compound	space group	system	functional	calculated band gap [eV]
Ba2LaNbO6	C2/m	+3% uniaxial strain along [010], other dimensions held	B1WC	4.44